Simulation summary

Task: estimate the PBE0-D3(BJ)/SMD//B3LYP-D4 with no outer waters result for C7H5N2⁻ binding to [Ru(H2O)6]³⁺ in water (giving [Ru(C7H6N2)(OH)(H2O)4]²⁺ + H2O) (ligand, in any protonation state: benzimidazole) (remark: the same calculation in ωB97M-V/SMD missed its lab check; the method's mean absolute error on like measurements is 8.8 log units).
Answer: binding constant expressed as log10 K at 25 °C 33.6

Q: What does PBE0-D3(BJ)/SMD//B3LYP-D4 with 12 explicit outer waters give for the aqueous equilibrium [Ca(H2O)8]²⁺ + H3SiO4⁻ ⇌ [Ca(H3SiO4)(H2O)6]⁺ + 2 H2O (ligand, in any protonation state: silicate) (remark: the same calculation in ωB97M-V/SMD missed its lab check; the method's mean absolute error on like measurements is 2.2 log units)?
A: The binding constant expressed as log10 K at 25 °C is 3.3.

Q: What does r2SCAN-D4/SMD//B3LYP-D4 with 12 explicit outer waters give for the reaction [Cu(H2O)4]⁺ + CHN4⁻ ⇌ [Cu(CHN4)(H2O)2] + 2 H2O in aqueous solution (ligand, in any protonation state: tetrazolate) (remark: the same calculation in ωB97M-V/SMD missed its lab check; the method's mean absolute error on like measurements is 1.9 log units)?
A: The binding constant expressed as log10 K at 25 °C is 6.4.

Task: estimate the DLPNO-CCSD(T)/CBS//B3LYP-D4 plus ωB97M-V/SMD solvation with no outer waters result for aqueous-phase ligand substitution ([Ag(H2O)5]⁺ + C2H3N3 → [Ag(C2H3N3)(H2O)2]⁺ + 3 H2O) (ligand, in any protonation state: 1,2,4-triazole) (remark: the same calculation in ωB97M-V/SMD missed its lab check; the method's mean absolute error on like measurements is 9.5 log units; a structure keeps a stray imaginary mode).
Answer: binding constant expressed as log10 K at 25 °C 6.6

Task: estimate the ωB97M-V/C-PCM//B3LYP-D4 with no outer waters result for the formation of [Ru(NO3)(H2O)5]⁺ from [Ru(H2O)6]²⁺ and NO3⁻ with release of H2O in aqueous solution (ligand, in any protonation state: nitrate) (remark: the same calculation in ωB97M-V/SMD missed its lab check).
Answer: binding constant expressed as log10 K at 25 °C 5.9

Q: What does PBE0-D3(BJ)/SMD//B3LYP-D4 with 12 explicit outer waters give for the aqueous equilibrium [Co(H2O)6]²⁺ + HO2⁻ ⇌ [Co(HO2)(H2O)5]⁺ + H2O (ligand, in any protonation state: peroxide) (remark: the same calculation in ωB97M-V/SMD missed its lab check; the method's mean absolute error on like measurements is 2.2 log units)?
A: The binding constant expressed as log10 K at 25 °C is 5.9.

Q: What does ωB97M-V/C-PCM//B3LYP-D4 with no outer waters give for the aqueous equilibrium [Fe(H2O)6]³⁺ + CH4N2S ⇌ [Fe(CH4N2S)(H2O)5]³⁺ + H2O (ligand, in any protonation state: thiourea) (remark: the same calculation in ωB97M-V/SMD missed its lab check)?
A: The binding constant expressed as log10 K at 25 °C is 6.3.

Q: What does ωB97M-V/SMD//B3LYP-D4 with no outer waters give for the formation of [Co(C2O4)(H2O)4]⁺ from [Co(H2O)6]³⁺ and C2O4²⁻ in aqueous solution with release of 2 H2O (ligand, in any protonation state: oxalate) (remark: this method missed its lab check; the method's mean absolute error on like measurements is 8.1 log units)?
A: The binding constant expressed as log10 K at 25 °C is 29.9 and the standard molar Gibbs energy of reaction at 25 °C is -170.9 kJ mol⁻¹.

Task: estimate the DLPNO-CCSD(T)/CBS//B3LYP-D4 plus ωB97M-V/SMD solvation with no outer waters result for the aqueous equilibrium [Zn(C2H8N2)(H2O)4]²⁺ + C2H8N2 ⇌ [Zn(C2H8N2)2(H2O)2]²⁺ + 2 H2O (ligand, in any protonation state: ethylenediamine) (remark: the same calculation in ωB97M-V/SMD missed its lab check; the method's mean absolute error on like measurements is 9.5 log units).
Answer: binding constant expressed as log10 K at 25 °C 10.4

Task: estimate the r2SCAN-D4/SMD//B3LYP-D4 with 12 explicit outer waters result for the aqueous ligand substitution [Fe(H2O)6]³⁺ + C2H6O2 → [Fe(C2H6O2)(H2O)4]³⁺ + 2 H2O (ligand, in any protonation state: ethylene glycol) (remark: the same calculation in ωB97M-V/SMD missed its lab check; the method's mean absolute error on like measurements is 1.9 log units).
Answer: binding constant expressed as log10 K at 25 °C 1.5

Task: estimate the r2SCAN-D4/SMD//B3LYP-D4 with no outer waters result for the reaction of [Ni(H2O)6]²⁺ with S2O3²⁻ in water to give [Ni(S2O3)(H2O)5] and H2O (ligand, in any protonation state: thiosulfate) (remark: the same calculation in ωB97M-V/SMD missed its lab check; the method's mean absolute error on like measurements is 8.8 log units).
Answer: binding constant expressed as log10 K at 25 °C 14.0

Q: What does DLPNO-CCSD(T)/CBS//B3LYP-D4 plus ωB97M-V/SMD solvation with no outer waters give for the aqueous complexation reaction Cu(H2O)4⁺ + NCS⁻ = Cu(NCS)(H2O)3⁰ + H2O (ligand, in any protonation state: thiocyanate) (remark: the same calculation in ωB97M-V/SMD missed its lab check; the method's mean absolute error on like measurements is 9.5 log units)?
A: The binding constant expressed as log10 K at 25 °C is 9.0.

Q: What does r2SCAN-D4/SMD//B3LYP-D4 with no outer waters give for the displacement of H2O from [Fe(H2O)6]³⁺ by CH4N2O to form [Fe(CH4N2O)(H2O)5]³⁺ in aqueous solution (ligand, in any protonation state: urea) (remark: the same calculation in ωB97M-V/SMD missed its lab check; the method's mean absolute error on like measurements is 8.8 log units)?
A: The binding constant expressed as log10 K at 25 °C is 5.5.

Task: estimate the ωB97M-V/SMD//B3LYP-D4 with 12 explicit outer waters plus a DLPNO-CCSD(T) correction found without them result for [Pb(NH3)(H2O)5]²⁺ + NH3 = [Pb(NH3)2(H2O)2]²⁺ + 3 H2O (aqueous) (remark: the same calculation in ωB97M-V/SMD missed its lab check; the method's mean absolute error on like measurements is 2.3 log units).
Answer: binding constant expressed as log10 K at 25 °C 2.6

Q: What does ωB97M-V/SMD//B3LYP-D4 with no outer waters give for the aqueous equilibrium [Pb(H2O)6]²⁺ + C4H4O6²⁻ ⇌ [Pb(C4H4O6)(H2O)] + 5 H2O (ligand, in any protonation state: L-tartrate) (remark: this method missed its lab check; the method's mean absolute error on like measurements is 8.1 log units)?
A: The binding constant expressed as log10 K at 25 °C is 12.0 and the standard molar Gibbs energy of reaction at 25 °C is -68.5 kJ mol⁻¹.

Task: estimate the PBE0-D3(BJ)/SMD//B3LYP-D4 with no outer waters result for the displacement of H2O from [Ga(H2O)6]³⁺ by CH4N2O to form [Ga(CH4N2O)(H2O)5]³⁺ in aqueous solution (ligand, in any protonation state: urea) (remark: the same calculation in ωB97M-V/SMD missed its lab check; the method's mean absolute error on like measurements is 8.8 log units).
Answer: binding constant expressed as log10 K at 25 °C 3.0

Q: What does ωB97M-V/SMD//B3LYP-D4 with no outer waters give for the aqueous ligand substitution [In(H2O)6]³⁺ + C10H8N2 → [In(C10H8N2)(H2O)4]³⁺ + 2 H2O (ligand, in any protonation state: 2,2′-bipyridine) (remark: this method missed its lab check; the method's mean absolute error on like measurements is 8.1 log units)?
A: The binding constant expressed as log10 K at 25 °C is 12.0 and the standard molar Gibbs energy of reaction at 25 °C is -68.4 kJ mol⁻¹.

Task: estimate the PBE0-D3(BJ)/SMD//B3LYP-D4 with 12 explicit outer waters result for [Ga(H2O)6]³⁺(aq) + SO3²⁻(aq) ⇌ [Ga(SO3)(H2O)5]⁺(aq) + H2O (ligand, in any protonation state: sulfite) (remark: the same calculation in ωB97M-V/SMD missed its lab check; the method's mean absolute error on like measurements is 2.2 log units).
Answer: binding constant expressed as log10 K at 25 °C 10.6

Task: estimate the PBE0-D3(BJ)/SMD//B3LYP-D4 with no outer waters result for C2H4NO2⁻ binding to [Au(H2O)4]³⁺ in water (giving [Au(C2H5NO2)(OH)(H2O)2]²⁺ + H2O) (ligand, in any protonation state: glycinate) (remark: the same calculation in ωB97M-V/SMD missed its lab check; the method's mean absolute error on like measurements is 8.8 log units).
Answer: binding constant expressed as log10 K at 25 °C 44.5

Q: What does r2SCAN-D4/SMD//B3LYP-D4 with no outer waters give for the aqueous equilibrium [VOF4]²⁻ + F⁻ ⇌ [VOF5]³⁻ (remark: the same calculation in ωB97M-V/SMD missed its lab check; the method's mean absolute error on like measurements is 8.8 log units)?
A: The binding constant expressed as log10 K at 25 °C is -0.3.

Task: estimate the PBE0-D3(BJ)/SMD//B3LYP-D4 with 12 explicit outer waters result for the aqueous equilibrium [TaF6]⁻ + F⁻ ⇌ [TaF7]²⁻ (remark: the same calculation in ωB97M-V/SMD missed its lab check; the method's mean absolute error on like measurements is 2.2 log units).
Answer: binding constant expressed as log10 K at 25 °C -0.3

Task: estimate the LC-ωPBE-D3(BJ)/SMD//B3LYP-D4 with no outer waters result for the stepwise complex formation reaction [VO(H2O)5]²⁺ + F⁻ ⇌ [VOF(H2O)4]⁺ + H2O in aqueous medium (remark: the same calculation in ωB97M-V/SMD missed its lab check; the method's mean absolute error on like measurements is 8.8 log units).
Answer: binding constant expressed as log10 K at 25 °C 21.0

Q: What does r2SCAN-D4/SMD//B3LYP-D4 with 12 explicit outer waters give for the aqueous-phase ligand substitution step [Ni(H2O)6]²⁺ + CH5N ⇄ [Ni(CH5N)(H2O)5]²⁺ + H2O (ligand, in any protonation state: methylamine) (remark: the same calculation in ωB97M-V/SMD missed its lab check; the method's mean absolute error on like measurements is 1.9 log units)?
A: The binding constant expressed as log10 K at 25 °C is 5.3.

Q: What does DLPNO-CCSD(T)/CBS//B3LYP-D4 plus ωB97M-V/SMD solvation with no outer waters give for the aqueous equilibrium [Bi(NH3)(H2O)7]³⁺ + NH3 ⇌ [Bi(NH3)2(H2O)6]³⁺ + H2O (remark: the same calculation in ωB97M-V/SMD missed its lab check; the method's mean absolute error on like measurements is 9.5 log units)?
A: The binding constant expressed as log10 K at 25 °C is 4.9.

Task: estimate the DLPNO-CCSD(T)/CBS//B3LYP-D4 plus ωB97M-V/SMD solvation with no outer waters result for the formation of [Bi(SO4)(H2O)6]⁺ from [Bi(H2O)8]³⁺ and SO4²⁻ in aqueous solution with release of 2 H2O (ligand, in any protonation state: sulfate) (remark: the same calculation in ωB97M-V/SMD missed its lab check; the method's mean absolute error on like measurements is 9.5 log units).
Answer: binding constant expressed as log10 K at 25 °C 16.8

Q: What does ωB97M-V/C-PCM//B3LYP-D4 with no outer waters give for the aqueous equilibrium [Ga(H3SiO4)(H2O)5]²⁺ + H3SiO4⁻ ⇌ [Ga(H3SiO4)2(H2O)4]⁺ + H2O (ligand, in any protonation state: silicate) (remark: the same calculation in ωB97M-V/SMD missed its lab check)?
A: The binding constant expressed as log10 K at 25 °C is 26.8.

Task: estimate the ωB97M-V/SMD//B3LYP-D4 with 12 explicit outer waters result for C6H4N3⁻ binding to [Cr(H2O)6]³⁺ in water (giving [Cr(C6H5N3)(OH)(H2O)4]²⁺ + H2O) (ligand, in any protonation state: benzotriazole) (remark: this method missed its lab check; the method's mean absolute error on like measurements is 1.8 log units).
Answer: binding constant expressed as log10 K at 25 °C 6.4 and standard molar Gibbs energy of reaction at 25 °C -36.7 kJ mol⁻¹

Q: What does ωB97M-V/C-PCM//B3LYP-D4 with no outer waters give for the displacement of H2O from [In(NH3)4(H2O)2]³⁺ by NH3 to form [In(NH3)5(H2O)]³⁺ in aqueous solution (remark: the same calculation in ωB97M-V/SMD missed its lab check)?
A: The binding constant expressed as log10 K at 25 °C is 5.2.

Task: estimate the PBE0-D3(BJ)/SMD//B3LYP-D4 with 12 explicit outer waters result for the reaction [ZrF(H2O)7]³⁺ + F⁻ ⇌ [ZrF2(H2O)6]²⁺ + H2O in aqueous solution (remark: the same calculation in ωB97M-V/SMD missed its lab check; the method's mean absolute error on like measurements is 2.2 log units).
Answer: binding constant expressed as log10 K at 25 °C 8.8

Q: What does ωB97M-V/C-PCM//B3LYP-D4 with no outer waters give for the reaction [AgCl(H2O)2] + Cl⁻ ⇌ [AgCl2]⁻ + 2 H2O in aqueous solution (remark: the same calculation in ωB97M-V/SMD missed its lab check)?
A: The binding constant expressed as log10 K at 25 °C is 8.2.

Q: What does ωB97M-V/SMD//B3LYP-D4 with 12 explicit outer waters give for NCS⁻ binding to [Al(H2O)6]³⁺ in water (giving [Al(NCS)(H2O)5]²⁺ + H2O) (ligand, in any protonation state: thiocyanate) (remark: this method missed its lab check; the method's mean absolute error on like measurements is 1.8 log units)?
A: The binding constant expressed as log10 K at 25 °C is 0.4 and the standard molar Gibbs energy of reaction at 25 °C is -2.2 kJ mol⁻¹.

Q: What does PBE0-D3(BJ)/SMD//B3LYP-D4 with no outer waters give for the aqueous-phase ligand substitution step [Pd(H2O)4]²⁺ + C6H5N3 ⇄ [Pd(C6H5N3)(H2O)3]²⁺ + H2O (ligand, in any protonation state: benzotriazole) (remark: the same calculation in ωB97M-V/SMD missed its lab check; the method's mean absolute error on like measurements is 8.8 log units)?
A: The binding constant expressed as log10 K at 25 °C is 9.9.